Simulation summary

formula & symmetry & method & result \\
\hline
Pm1 S6 Tb3 & P2$_{1}$/m & DFT-r2SCAN & shortest Tb–S bond length 2.67 Å; shortest Pm–S bond length 2.88 Å \\
Fe1 Ge2 O6 Zn1 & C2/c & r2SCAN+U & shortest Ge–O bond length 1.72 Å; shortest Zn–O bond length 1.98 Å; shortest Fe–O bond length 2.10 Å \\